Calculated properties

Formula; Case; Method; Remark; Surface stress along the cell's 7.11 Å edge (positive if tensile) [N/m]; Surface stress perpendicular to the cell's 7.11 Å edge (positive if tensile) [N/m]; Magnitude of the shear surface stress along the cell's 7.11 Å edge [N/m]
free-standing HfO2 slab (parent phase: polar orthorhombic Pca21, orientation: (111), cation layers: 5); spontaneous polarization along c, (1×2) supercell, 1 O²⁻/90 Å² shifted from the − face to the + face; r²SCAN+rVV10; not checked against measurements; 5.85; 3.36; 0.58